Calculated properties

Task: estimate the RPBE result for Be in P63/mmc (in tension along [10-10], other stresses relaxed) (remark: the same calculation in r2SCAN missed its lab check).
Answer: ideal tensile strength (ITS, first local maximum in true stress) 28.8 GPa

Q: What does harmonic transition-state theory on rev-vdW-DF2 give for the reaction HCOOH* → CHOH* + O* on Ru(0001) precovered with 0.6 cymene per nm² (1.59 nm² cell, cymene: p-cymene) (remark: this method missed its lab check on clean surfaces' barriers; any barrier to entering the layer is left out)?
A: The log₁₀ of the reaction probability per gas-surface collision at 300 °C, without blocking by the layer is -2.1.

Q: What does DD-PBE0 on HSE06 geometries give for the point defect Pt_Ga in 3C-gallium monophosphide (charge -2, spin 1/2, about Cs symmetry, nucleus: P with 4 Ga at 2.35 to 2.38 Å, 5.88 Å from the atom with the most spin) (remark: the isotropic part lacks core polarization)?
A: The A_iso(³¹P) is 38.0 MHz and the ³¹P anisotropic hyperfine coupling constant b (A∥ = a + 2b) is 4.16 MHz.

Task: estimate the r2SCAN+rVV10//rev-vdW-DF2 result for the reaction WO2Cl2(g) + 8/3 BH3(g) → W(s) + 2/3 BCl3(g) + 2 BH2OH(g) + H2(g) (remark: this method missed its lab check, putting depositions too far uphill).
Answer: ZPE-uncorrected reaction energy (electronic energies only) -3.88 eV, Gibbs free energy of reaction at 200 °C and 1 bar partial pressure of each gas -3.54 eV, Gibbs free energy of reaction at 300 °C and 1 bar partial pressure of each gas -3.51 eV and Gibbs free energy of reaction at 400 °C and 1 bar partial pressure of each gas -3.48 eV

Task: estimate the r2SCAN + a Boltzmann size-effect model result for alpha-tungsten monoboride (J ⟂ [100] within the (001) surface plane, single crystal, Fuchs-Sondheimer-type diffuse surfaces with p = 0) (remark: not checked against measurements; its bulk resistivity comes from a calculation that missed its lab check).
Answer: square-wire resistivity at 295 K and 5 nm linewidth 31.6 μΩ-cm, square-wire resistivity at 295 K and 10 nm linewidth 22.3 μΩ-cm and square-wire resistivity at 295 K and 20 nm linewidth 17.5 μΩ-cm

Q: What does RPBE//rev-vdW-DF2 give for the reaction Ni(EtCp)2* → Ni(cyclo[C(CHCH3)CHCHCHCH])(EtCp)* + H* on Al/Ni-terminated NiAl(110) precovered with 1.8 CH3CH(CH2)CH3 per nm² (surface cell area 1.64 nm²) (remark: it binds differently on the clean surface)?
A: The coverage-induced shift of the transition-state energy from its clean-surface value, both relative to the gas phase is -0.19 eV.

Q: What does DFT (r2SCAN) give for lanthanum-doped tetragonal ZrO2 (space group P42/nmc) with La on 6.25% of its cation sites and compensating vacancies on 1.56% of its O sites (epitaxially strained to the (001) plane of the polar phase at -1% biaxial strain, in its own lowest-energy orientation, single Zr30La2O63 SQS) (remark: the same calculation in r2SCAN+rVV10 missed its lab check)?
A: The relative energy (polar Pca2_1 film = 0) is 5.4 meV per formula unit.

Task: estimate the DFT (r2SCAN) result for amorphous Ru80P20 with one Ru atom replaced by Ta (site average) (remark: a learned potential made the glass).
Answer: net Bader charge of Ta 1.44 e, volume enclosed by the zero-flux surfaces around Ta 12.5 Å3, magnetic moment of Ta 0 Bohr magnetons and nearest-neighbour distance from Ta 2.56 Å

Task: estimate the RPBE + harmonic transition-state theory on rescaled r2SCAN geometries and vibrations result for hydrogen hopping between interstitial positions in hexagonal tantalum disilicide in P6_222, No. 180 (tunneling neglected, along the fastest direction [001]) (remark: not checked against measurements).
Answer: log10 of the diffusion coefficient in m²/s at 100 °C -12.2, log10 of the diffusion coefficient in m²/s at 400 °C -9.3, log10 of the diffusion coefficient in m²/s at 800 °C -7.9, activation energy for diffusion from the Arrhenius slope at 400 °C 0.50 eV and base-10 logarithm of the Arrhenius prefactor for diffusion in m²/s at 400 °C -5.6

Q: What does r2SCAN+rVV10//rev-vdW-DF2 give for hydrogen transfer to the surface (CH2N* → HCN* + H*) on Si-terminated Mo3Si(110) with an initial Si adatom density of 17.7 nm⁻² (surface cell area 1.35 nm²) (remark: not checked against measurements; the surface itself rearranges; the layer rearranges into a higher form than its reference, and a lower one may exist; the layer rearranges into a lower form than its reference; the search may have missed a lower arrangement of the layer)?
A: The ΔE_rxn (species adsorbed separately) is 0.46 eV.

Task: estimate the PBEsol at r2SCAN's lattice result for the (Al_Si–Vac_C) defect complex in 4H-carborundum in P6_3mc, No. 186 (4H structure, net charge -2, Cs-symmetric geometry).
Answer: mean separation of the defect's aluminum atom from 3 neighbouring carbon atoms 2.055 Å

Q: What does hybrid DFT (HSE06) give for the (Al_Zr–Ta_Zr) defect complex in monoclinic zirconium oxide (charge +1, spin 1/2, about C1 symmetry, nucleus: O with 3 Zr at 2.04 to 2.19 Å, 2.78 Å from the atom with the most spin) (remark: a lower, rearranged state exists)?
A: The Fermi contact hyperfine coupling a_iso of ¹⁷O is -8.05 MHz, the electron–nuclear dipolar coupling constant T for ¹⁷O (A∥ = A_iso + 2T) is -6.77 MHz, the ¹⁷O CQ is 1.16 MHz, the η_EFG is 0.82, the spin-up minus spin-down electron count in the atom's Voronoi cell is 0.037 electrons and the s contribution to the site's PAW-sphere spin magnetisation is 0.001 electrons.

Task: estimate the DFT (r2SCAN) result for vacancy-mediated migration of rhenium in hexagonal zirconium boride in P6/mmm, No. 191 (substituting for Zr, as a complex with a vacant Zr site).
Answer: net atomic charge of Re from Bader analysis, lowest-energy state 0.48 e, local magnetic moment on Re in the most stable configuration 0 Bohr magnetons, relaxation volume in the lowest-energy state -11.1 Å3, minimum Re-B distance in the ground state 2.51 Å and minimum Re-Zr distance in the ground state 3.15 Å

Q: What does DFT (r2SCAN) give for an In atom (bonded to 6 O; 3.52 Å from the defect) at an O vacancy (charge +2; the missing O was bonded to 1 In and 2 Ga; nearest metals Ga at 2.3 Å, Ga at 2.4 Å, In at 2.6 Å, Zn at 2.8 Å and Ga at 3.1 Å) in amorphous In-Ga-Zn oxide (In:Ga:Zn = 2:3:1) (remark: such values missed their lab check, which had only other elements; a learned potential made the glass; includes a lasting rearrangement of the glass)?
A: The ¹¹⁵In NQCC (C_Q) is 141 MHz and the quadrupolar asymmetry is 0.73.

Task: estimate the r2SCAN on r2SCAN+rVV10 geometries result for an O atom (in MoO2; bonded to Mo) of the adsorbed product of the step O-H* + O-MoO2Cl* → (O)2MoO2* + HCl (earlier: MoO2Cl2 binds at O-H and loses Cl as HCl) on hydroxylated m-HfO2(-111) with terminal and bridging OH coverages of 2.3 and 2.3 nm⁻² (adsorbed at an areal density of 0.76/nm²) (remark: the product may have lower forms).
Answer: Bader effective charge of oxygen in the ground state -0.81 e, net Bader charge of the core-ionized oxygen atom, core-hole charge included -0.51 e and core-hole-induced increase in the adsorbate's Bader electron count (overestimates CT) 0.50

Q: What does DFT (r2SCAN) give for an O atom (bonded to 1 Ga and 3 Zn; 3.94 Å from the defect) at an O vacancy holding one H (charge +1; as H on metal; the missing O was bonded to 1 Ga and 3 Zn; nearest metals Ga at 1.8 Å, Zn at 2.3 Å, Zn at 2.4 Å, Zn at 2.5 Å and Zn at 3.6 Å) in amorphous oxide of Ga and Zn in the atomic ratio 1:2 (remark: such values missed their lab check; a learned potential made the glass)?
A: The NQCC C_Q for ¹⁷O is -2.66 MHz and the quadrupolar asymmetry is 0.75.